We ran HISS on the divacancy (VSi–VSi) in c-Si (total spin moment of 0 μB in the 0 charge state and 1 μB in the -1 charge state) (remark: may be a broken-symmetry spin state; the spin is unsure; such values missed their lab check) and found that its PL band width W(0 K) for electron capture by the 0 state is 0.09 eV.
We ran HISS on a defect pair of a C monovacancy and Mg substituting for Si (VC–MgSi) in 4H-SiC (h site of C, k site of Si, net magnetization 1 μB in the -1 charge state and 0 μB in the -2 charge state, -1 charge state in a metastable structure) (remark: such values missed their lab check) and found that its emission FWHM at 0 K for hole capture in charge state -2 is 0.42 eV.
When interstitial N in beta-Si3N4 in P63/m (net spin 1 μB at charge -2 and 0 μB at charge -3, in a metastable form at charge -3) is calculated with HISS (remark: one charge is never the lowest (negative U); such values missed their lab check), the emission FWHM at 0 K for hole capture in charge state -3 is 0.72 eV.
When Te substituting for O (TeO) in m-ZrO2 (O site type: 4 × Zr at mean 2.21 Å, spin polarization 0 μB at q = +4 and 1 μB at q = +3) is calculated with HISS (remark: it has rearranged away from the named sites; one charge is never the lowest (negative U); an unsure charge correction; the host also self-traps holes; such values missed their lab check), the emission FWHM at 0 K for hole capture in charge state +3 is 0.58 eV.
When Ir in an interstitial position (Ir_i) in m-HfO2 (spin-polarized, total moment 1 μB at charge state 0 and 0 μB at charge state -1, not the lowest-energy structure but a metastable one at charge state 0) is calculated with HISS (remark: one charge is never the lowest (negative U); the host also self-traps holes; such values missed their lab check), the emission FWHM at 0 K for hole capture in charge state -1 is 0.48 eV.
We ran HSE06 hybrid DFT on Ir on Ga's site in wurtzite GaN in P63mc (net spin 0 μB at charge +2 and 1 μB at charge +1) (remark: such values missed their lab check) and found that its PL band width W(0 K) for electron capture by the +2 state is 0.43 eV and its emission FWHM at 0 K for hole capture in charge state +1 is 0.41 eV.
When Ag in an interstitial position (Ag_i) in low quartz (SiO2) (spin-polarized, total moment 1 μB at charge state 0 and 0 μB at charge state -1, not the lowest-energy structure but a metastable one at charge state 0) is calculated with r2SCAN meta-GGA (remark: one charge is never the lowest (negative U); such values missed their lab check), the PL band width W(0 K) for electron capture by the 0 state is 0.62 eV and the emission FWHM at 0 K for hole capture in charge state -1 is 0.58 eV.
When a Ga monovacancy (VGa) in monoclinic Ga2O3 (Ga site in a shell of 4 O, mean radius 1.84 Å, charge states -2 and -3 with net moments of 1 μB and 0 μB respectively, the -3 state being metastable) is calculated with HISS (remark: one charge is never the lowest (negative U); an unsure charge correction; the host also self-traps holes; such values missed their lab check), the emission FWHM at 0 K for hole capture in charge state -3 is 0.60 eV.
We ran HISS on Cu on Ge's site in diamond-cubic Ge in Fd-3m (net spin 1 μB at charge -2 and 0 μB at charge -3) (remark: such values missed their lab check) and found that its PL band width W(0 K) for electron capture by the -2 state is 0.09 eV and its emission FWHM at 0 K for hole capture in charge state -3 is 0.08 eV.
When P substituting for Al (PAl) in α-Al2O3 (total spin moment of 1 μB in the +1 charge state and 0 μB in the 0 charge state) is calculated with r2SCAN meta-GGA (remark: one charge is never the lowest (negative U); such values missed their lab check), the PL band width W(0 K) for electron capture by the +1 state is 0.89 eV and the emission FWHM at 0 K for hole capture in charge state 0 is 0.78 eV.